Computed values

Q: What does r2SCAN give for NiRh2PtAl4 [R-3m]?
A: The resistivity times mean free path along worst axis is 13.3 ×10⁻¹⁶ Ω m².

Task: estimate the r2SCAN result for La3IrGa [P-1].
Answer: electrons per atom (filled shells, La 5d) 2.1, band centre from the Fermi level (filled shells, La 5d) -1.85 eV, electrons per atom (filled shells, La 4f) 0.2, band centre from the Fermi level (filled shells, La 4f) -1.72 eV, electrons per atom (filled shells, Ir 5d) 7.9 and band centre from the Fermi level (filled shells, Ir 5d) -2.82 eV